Simulation summary

Calculations on HfCoNiSi$_2$ (I$\bar{4}$m2, tetragonal) (uniaxially strained by +3% along [001], zero transverse strain) with DFT (PBE) yield a mean nearest-neighbour distance of 2.406 angstrom, a minimum first-shell coordination distance d$_{min}$ of Co of 2.284 angstrom and a maximum first-shell Co–neighbour separation r$_{max}$ of 2.284 angstrom.

With DFT (PBEsol), we obtain for GdRu$_2$Ge$_2$ (I4/mmm, tetragonal) (in the unit cell of GdRu$_2$Si$_2$) a mean nearest-neighbour distance of 2.538 angstrom and a ⟨d⟩ from the Ge site to its 5 NNs of 2.392 angstrom.

Calculations on MoAg$_6$ (Fm$\bar{3}$m, cubic) (uniaxially strained by -1.5% along [111], zero transverse strain) with DFT (PBEsol) yield a mean nearest-neighbour distance of 2.818 angstrom, a minimum first-shell coordination distance d$_{min}$ of Ag of 2.818 angstrom and a maximum first-shell Ag–neighbour separation r$_{max}$ of 2.846 angstrom.

Calculations on Na$_3$Pb$_2$ (C2/m, monoclinic) ([001], [010] shear strain component = +4.5%) with DFT-LDA yield a mean nearest-neighbour distance of 3.220 angstrom, a minimum first-shell coordination distance d$_{min}$ of Pb of 3.198 angstrom and a maximum first-shell Pb–neighbour separation r$_{max}$ of 3.544 angstrom.

Calculations on chalcopyrite AgAlSe2 (I-42d) (on the lattice of AgGaSe2) with DFT (PBE) yield a mean nearest-neighbour distance of 2.502 angstrom and a ⟨d⟩ from the Al site to its 4 NNs of 2.438 angstrom.

With r2SCAN meta-GGA, we obtain for BaCaZr$_2$O$_6$ (I$\bar{4}$2m, tetragonal) (in the unit cell of BaSrZr$_2$O$_6$) a mean nearest-neighbour distance of 2.221 angstrom and a ⟨d⟩ from the Ca site to its 8 NNs of 2.719 angstrom.

With DFT (PBEsol), we obtain for TaGa$_3$ (I4/mmm, tetragonal) (in the unit cell of TaAl$_3$) a mean nearest-neighbour distance of 2.708 angstrom and a ⟨d⟩ from the Ga site to its 12 NNs of 2.811 angstrom.

Calculations on NbW (Cmmm, orthorhombic) (in the unit cell of VW) with DFT (PBE) yield a mean nearest-neighbour distance of 2.653 angstrom and a ⟨d⟩ from the Nb site to its 8 NNs of 2.682 angstrom.

Calculations on Li$_2$Pt$_7$Pd$_7$ (C2, monoclinic) (under biaxial strain of +1.5% in the (001) plane, other dimensions fixed) with DFT (PBEsol) yield a mean nearest-neighbour distance of 2.718 angstrom, a minimum first-shell coordination distance d$_{min}$ of Pd of 2.700 angstrom and a maximum first-shell Pd–neighbour separation r$_{max}$ of 2.778 angstrom.

With DFT (PBEsol), we obtain for boron arsenide (P6$_3$mc, hexagonal) (in the unit cell of BP) a mean nearest-neighbour distance of 1.955 angstrom and a ⟨d⟩ from the As site to its 4 NNs of 1.958 angstrom.

With DFT (PBE), we obtain for ordered In$_{0.5}$Ga$_{0.5}$Te (I222, orthorhombic) (under biaxial strain of -4.5% in the (001) plane, other dimensions fixed) a mean nearest-neighbour distance of 2.856 angstrom, a minimum first-shell coordination distance d$_{min}$ of Te of 2.672 angstrom and a maximum first-shell Te–neighbour separation r$_{max}$ of 2.820 angstrom.

With DFT (PBE), we obtain for Ga$_2$AlN$_3$ (R3, rhombohedral) (under biaxial strain of +2.4% in the (0001) plane, other dimensions fixed) a mean nearest-neighbour distance of 1.958 angstrom, a minimum first-shell coordination distance d$_{min}$ of Ga of 1.980 angstrom and a maximum first-shell Ga–neighbour separation r$_{max}$ of 2.021 angstrom.